Computed values

With LDA+U+SOC, we obtain for CmCd₃O₄ [Pm-3m, no. 221] (remark: doubtful: it includes the strain energy of another functional's geometry) a ΔH_mix referenced to CmO (Fm-3m) and CdO (Fm-3m) of -76.74 meV per atom.